monoclinic GaSc2InN4 in P2/m by MACE-MPA-0 (machine-learned potential) -> formation energy from the elements -0.88 eV per atom
tetragonal MgIn2Te4 (magnesium indium telluride) in I422, under 4 GPa pressure by TM -> atomic volume 28.2 Å3/atom
LaNbP2 in R-3m, on the lattice of LaHfP2 by PET-MAD-S 1.6 (machine-learned potential) -> arithmetic mean of the Voigt and Reuss shear moduli 56.68 GPa, VRH Young's modulus 138.3 GPa, second-order elastic constant C11 147.4 GPa, second-order elastic constant C12 37.79 GPa, second-order elastic constant C13 56.86 GPa, second-order elastic constant C33 145.2 GPa
tetragonal Cs2AuH5 in I4mm, -3% equibiaxial strain in (001) by PBEsol+D4 -> atomic volume 20.8 Å3/atom